Q: What does DFT-PBEsol give for the (010) surface of HfNb2TiO8 in Cmm2 (10.1 Å film) (remark: doubtful: the cells may differ in a second way, such as a distortion that only some of them made, so their differences needn't come from the stated change)?
A: The magnetization M is 0.10 Bohr magnetons per atom.